Simulation summary

HSE06 run on intermetallic WMo₂Cr in F4̄3m, under biaxial strain of -0.75% in the (001) plane finished: volume = 14.4 Å³/atom
PET-OMat-S (machine-learned potential) run on Y₂CuTe (yttrium copper telluride) in R3m finished: formation energy from the elements = -0.72 eV atom⁻¹
PBEsol run on LaCuSb (lanthanum copper antimonide) in P6̄m2 finished: volume = 23.9 Å³/atom
r2SCAN run on PbSiC in P-3m1 finished: electronic DOS in a window of about ±0.2 eV centered on the Fermi energy = 0.340 states/eV per atom
PBEsol run on Pd2Ag2Al in I4/mmm finished: lowest optical phonon frequency at Γ (imaginary shown as negative) = 86.01 cm^-1
HSE06 run on Ni₄Sn₅Ge₃ (nickel tin germanide) in P4̄3m, +2.4% uniaxial strain parallel to [001] finished: lowest optical phonon frequency at Γ (imaginary shown as negative) = 51.60 cm^-1
PBEsol+SOC run on Ba2V2Se2OF2 in I4/mmm, -1.5% uniaxial strain along [100] (remark: not the ground state) finished: electronic DOS in a window of about ±0.2 eV centered on the Fermi energy = 0.628 states/eV per atom, highest spin moment of any atom = 1.784 μ_B, maximum absolute local orbital moment = 0.006 μ_B
PBEsol run on CsRbNa₂S₂ (cesium rubidium sodium sulfide) in P4mm finished: harmonic average of the effective mass of holes over crystal directions = 1.246 m_0, arithmetic mean of the Voigt and Reuss shear moduli = 11.71 GPa, VRH Young's modulus = 30.13 GPa, single-crystal elastic constant C11 = 43.79 GPa, single-crystal elastic constant C12 = 8.25 GPa
PBEsol run on K₂HfF₄Br₂ in C2/m finished: ε∞ (isotropic average) = 2.297, zero-frequency electronic refractive index (directional average) = 1.516
mBJ run on Mg₃ZnO₄ (magnesium zinc oxide) in Cmmm, under biaxial strain of +2% in the (001) plane finished: calculated band gap = 5.09 eV
HSE06 run on intermetallic LaAu₂Zn₃ in P6/mmm finished: calculated band gap = 0.00 eV
PBEsol run on KCdSbBr₆ in P312 finished: volume = 35.2 Å³/atom